First-principles data

With TASK, we obtain for an O vacancy near the interface of a ZrO2 and SiO2 bilayer on Si(001), ZrO2 outermost (interface 3 (2nd SiO2/ZrO2) + 3.7 Å into a-ZrO2, site with 3 bonded Zr) (remark: one site in one model; a lower structure may be missing; the same calculation in HSE06 missed its lab check) a +2/0 trap level above the silicon valence band edge of 0.48 eV. Calculations on the reaction Ga-O + H2 → Ga-H + H-O of one molecule with one Ga-O bond in Ga2O3 glass (at one 1.78 Å bond picked for a low transition state and for a low product, with the attacked Ga bonded to 4 O, and the leaving O to 2 Ga at an angle of 140° to the bond, at the transition state) with r2SCAN+rVV10 (remark: a learned potential made the glass; reducing the cations instead may be far more favourable; the attacked bond doesn't fully break) yield an imaginary frequency ν‡ with the rest of the glass network frozen of 598 cm^-1, a Ga–O distance (attacked atom to leaving atom) of 1.84 Å, a Ga–H attack distance (target atom to the attacking atom of the molecule) of 2.47 Å, a distance between the molecule's attacking and transferred hydrogen atoms of 0.96 Å and a leaving O–transferred H separation of 1.27 Å. With r2SCAN on r2SCAN+rVV10 geometries, we obtain for an N atom (in C2H8N, which has no bond to the surface; bonded to 2 H and 2 C; donating 2 H bonds to O) of reacted HNMe2 (turned into C2H8N (with H from the slab, with no bond to the surface)) on hydroxylated anatase TiO2(001) at a terminal OH coverage of 4.7 nm⁻² (surface coverage 0.78 nm⁻²) (remark: the real surface's full reconstruction is left out; other products may be lower) a ground-state q_Bader(N) of -1.21 e, a final-state Bader charge of N, including the core-hole charge of -1.24 e and a Bader electrons gained by the adsorbate upon core-hole creation (overestimates the charge transfer) of 0.17. With PBE0-D3(BJ) on r2SCAN+rVV10 geometries, we obtain for one CO2 molecule in GeSe2 glass (most stable site in a single supercell, center 3.14 Å from the nearest unperturbed host atom, shortest guest–host distance d(C–Se) = 3.28 Å) (remark: not checked against measurements; a learned potential made the glass) a gas insertion energy E_ins (w.r.t. the free gas, negative for binding) of -0.40 eV.